Computed values

compound & symmetry & system & functional & electronic DOS in a window of about ±0.4 eV centered on the Fermi energy [states/eV per atom] \\
\hline
Au₃Ag₇In₂ & P2/m & Zn_In, 1 in 4 & HISS & 0.224 \\
Sc₄Ir₂Au & R3̄m & Hf_Sc (11-fold site), 1 in 16 & PBEsol & 0.567 \\
CeNiB₄ & I4/mmm & - & mBEEF & 0.967 \\
NiIn₆ & P4/mmm & Pb_In (site 3 of 3), 1 in 24 & r2SCAN & 0.480 \\